Computed values

With RPBE ΔSCF on r²SCAN+rVV10 geometries, we obtain for a surface Rh atom (bonded to 9 Rh, and to S of the adsorbate; 0.1 Å above the adsorbate-free surface's top heavy atom; one of 2 alike) beside reacted BuSH (split into C4H9S (on Rh) and H (on Rh)) on bare Rh(111) slab (adsorption density 1.01 nm⁻²) (remark: its lab check passed, but had no case like this; other products may be lower) a Rh 3d5/2 binding energy (referenced to the Fermi level, calibrated to one measured line) of 307.02 eV and a Rh 3d5/2 BE shift from the substrate signal of -0.20 eV.

With r²SCAN + Landauer transport, we obtain for the C54 TiSi2(001) / C11b WSi2(110) junction (listed from the bottom up, strained by up to 2.7%, close-packed rows parallel, with a the shortest axis and c the longest) (remark: this method missed its lab check on sharp joins of pure metals; an idealized interface; sensitive to the cell, as the crystal has few channels) a resistance-area product of 8.80 fΩ m², an avg. electron reflectance as seen from the bottom TiSi<sub>2</sub> side of 86.6 %, a mean electron reflection probability for incidence from the upper WSi<sub>2</sub> of 43.9 % and a Landauer G/A of 0.07411 ×10¹⁵ S/m².

Calculations on gaseous Mg(SiH3)Cl⁺ (doublet, cation of: chloro(silyl)magnesium) with ωB97X-D3(BJ) yield a zero-point energy of 0.666 eV, a harmonic frequency of the softest vibrational mode of 38 cm^-1 and a highest harmonic frequency of 2309 cm^-1.

With harmonic transition-state theory on rev-vdW-DF2, we obtain for SiH<sub>2</sub>Cl(ads) → SiH<sub>2</sub>(ads) + Cl(ads) on the Mo(110) surface (remark: this method missed its lab check on barriers; the saddle is mainly another motion than the bond's breaking) a log10 of the forward rate constant in s⁻¹ at 200 °C of 7.0, a log10 of the forward rate constant in s⁻¹ at 300 °C of 7.9, a log10 of the forward rate constant in s⁻¹ at 400 °C of 8.6 and a log10 of the reverse rate constant in s⁻¹ at 300 °C, per site at unit coverages of -0.1.

Calculations on ZnO (P63mc) with Mg on 6.25% of the Zn sites (2.6×10²¹ cm⁻³) (periodic array of neutral dopants, at the undoped r2SCAN lattice, no spin-orbit coupling) with r²SCAN (remark: not checked against measurements) yield a calculated undoped host band gap of 1.232 eV and a calculated lowest unoccupied minus highest occupied band energy in the doped supercell over the k-point set of 1.372 eV.

With PBE0-D3(BJ)/SMD//B3LYP-D4, we obtain for aqueous H<sub>2</sub>O<sub>2</sub>/H<sub>3</sub>O⁺ oxidation of the Ge-Si bond in the SiGe model cluster GeH<sub>2</sub>(SiH<sub>3</sub>)-SiH<sub>3</sub> (1 mol dm⁻³ preassociated etchant, 3 further water molecules treated explicitly, oxidation in one elementary step) (remark: this method missed its lab check; the change with temperature is unreliable; ωB97M-V's barriers for Ge and SiGe are far above those from measured etch rates) a log10(k<sub>Eyring</sub>/s⁻¹) per bond at 80 °C with 1 mol/L pre-associated etchant of -6.4.

Calculations on O interstitial in amorphous InGaZnO<sub>4</sub> (cooling rate 3 K/ps) (site forming a peroxide in charge state 0, one O bonded to Zn (2.05 Å) and two In (2.24 and 2.26 Å), the other to two In (2.13 and 2.17 Å)) with r²SCAN (remark: a learned potential made the glass; not checked against measurements, and a related check on crystals missed; a single hole may be bound too weakly; one site in one model; includes a lasting rearrangement of the glass) yield a (−/0) level's depth below the conduction band minimum of 0.55 eV, a (2−/−) level's depth below the conduction band minimum of 1.07 eV, a (−/0) level relative to the valence band maximum of 1.00 eV and a (2−/−) level relative to the valence band maximum of 0.47 eV.

With RPBE//rev-vdW-DF2, we obtain for the dissociation of adsorbed IrH(PF<sub>3</sub>)<sub>4</sub> into adsorbed Ir(PF<sub>3</sub>)<sub>4</sub> and H on the Al/Ir-terminated IrAl(110) surface (remark: no saddle, as the path falls straight to the products; further bonds break past the saddle) a highest energy on the proposed pathway, relative to the vapour-phase reactant of 1.14 eV.

Calculations on the gas-phase reaction NbBr4 → NbBr3 + Br with ωB97M-V//PBE0-D3(BJ) (remark: not checked against measurements) yield a molar reaction enthalpy at 298 K of 321.0 kJ mol⁻¹.

With scalar-relativistic r²SCAN, we obtain for a pair of neutral Li and Hg atoms in vacuum (Φ = V/V<sub>C</sub>, with V<sub>C</sub> the bare-nucleus Coulomb repulsion, lowest electronic state found) (remark: not checked against measurements) a screening function at an interatomic distance of 0.4 Å of 0.0886, a screening function at an interatomic distance of 0.45 Å of 0.0718, a screening function at an interatomic distance of 0.5 Å of 0.0588, a screening function at an interatomic distance of 0.6 Å of 0.0407, a screening function at an interatomic distance of 0.7 Å of 0.0291 and a screening function at an interatomic distance of 0.8 Å of 0.0211.

With r²SCAN+rVV10, we obtain for wurtzite AlN with Ca on 16.7% of the cation sites and Ti on 16.7% of the cation sites ((0001) film at +1% biaxial strain, one quasi-random Al32Ca8Ti8N48 cell) an effective coordination of N atoms of 3.5 and a mean bond length at N sites of 1.925 Å.

With HSE, we obtain for an indium atom occupying a zirconium lattice site (In<sub>Zr</sub>) in monoclinic zirconia (P2<sub>1</sub>/c, No. 14) (energetically preferred configuration in each charge state) (remark: not checked against measurements) a lowest principal elastic dipole moment at charge -1 and E<sub>F</sub> = E<sub>v</sub> (positive sign: defect expands the lattice) of 1.5 eV, an intermediate principal value of the elastic dipole tensor (positive = expansive) for charge state -1, Fermi level at the VBM of 2.8 eV and a largest principal elastic dipole component, q = -1, Fermi level referenced to and set at the VBM (positive sign for lattice dilation) of 6.5 eV.

With rev-vdW-DF2, we obtain for one Sc atom filling a single Si vacancy 0.3 Å beneath the Ni/Si-terminated (111) facet of NiSi (axis convention b < a < c) (remark: this method missed its lab check on pure metals) a Sc_Si defect formation energy with chemical potentials from solid Sc and solid Si of -1.00 eV and a segregation energy relative to the equivalent site 4.9 Å below the surface (negative if this site is favored) of -1.05 eV.

Calculations on a C atom (bonded to 3 H and C) of gaseous tricarbonyl(methylcyclopentadienyl)manganese (Mn(MeCp)(CO)3) (isolated molecular species) with r²SCAN on r²SCAN+rVV10 geometries yield a net Bader charge of the carbon atom in the ground state of 0.07 e and a Bader charge on C in the core-hole state, including the charge of the hole of -1.12 e.

Calculations on La<sub>7</sub>Os<sub>4</sub>C<sub>9</sub> (C2/m, No. 12) (r2SCAN-relaxed structure, b < c < a) with LAK yield a v<sub>F</sub> (Fermi-surface average) of 2.03 ×10⁵ m/s.

With r²SCAN, we obtain for interstitial O in amorphous Ga-Zn oxide (Ga:Zn = 1:1) (at a site where it rests at charge 0 as a peroxide ion, with O bonded to Ga at 1.91 Å, Zn at 2.00 Å, and O bonded to Ga at 1.89 Å, Zn at 2.32 Å) (remark: a learned potential made the glass; not checked against measurements, and a related check on crystals missed; a single hole may be bound too weakly; one site in one model; a lower form of another sort isn't counted) a (−/0) level's depth below the conduction band minimum of 0.89 eV, a (2−/−) level's depth below the conduction band minimum of 1.62 eV, a (−/0) level relative to the valence band maximum of 0.81 eV and a (2−/−) level relative to the valence band maximum of 0.08 eV.